Computed values

monoclinic LiMg2Be8AlN8 [C2/m], gap: HSE06, wavelength: 589, thickness: 500 by an independent-particle absorption spectrum (r2SCAN, shifted to HSE06's gap) -> calculated height of the onset of absorption above the band gap 1.43 eV, refractive index at 589 nm 2.08, birefringence at 589 nm 0.088
orthorhombic AlNbO3 [Pca21] by DFT-r2SCAN -> bulk modulus 154 GPa
monoclinic Mg3TeSe2 [Cc], (33-1) slab by r2SCAN+rVV10 -> surface energy 0.57 J/m2
orthorhombic Cu3SeS2 [Cmc21] by DFT-r2SCAN -> energy of formation -0.24 eV/atom
hexagonal Ti6Si2C [P-62m] by DFT-PBEsol -> resistivity at 300 K of a square wire 8 nm wide 13.7 μΩ cm
KCuZn12 [Fm-3c], spin-orbit: if heavy by phonons alone in r2SCAN, at 300 K -> phonon-limited resistivity at 300 K in r2SCAN, with any correction for spin-orbit coupling 28.09 μΩ cm, mean free path of electrons at 300 K in r2SCAN, with any correction for spin-orbit coupling 8.3 nm
CaTaN2 [P63/mmc] by DFT-r2SCAN -> volume 12.0 Å³/atom
monoclinic Rb2Se2O7 [C2/c], temperature: 300 by Boltzmann equation in r2SCAN -> mean width of the phonons, as a share of their frequency, in r2SCAN at 300 K 33.4 %
tetragonal LaBe2C2 [P4/mbm] by DFT-r2SCAN (remark: the magnetic order is undecided) -> net moment 0.09 μB/atom
hexagonal PbY4Si3O13 [P63] by DFT-r2SCAN -> density 5.37 g/cm³, energy above competing phases 6 meV/atom, cohesive energy 6.69 eV/atom
Lu2Sn2O7 [Fd-3m] by DFT-r2SCAN -> density 8.50 g/cm³, energy above competing phases -18 meV/atom, cohesive energy 5.98 eV/atom
cubic In8GeO8 [Fm-3m], (110) slab by DFT-PBEsol -> surface energy 0.51 J/m2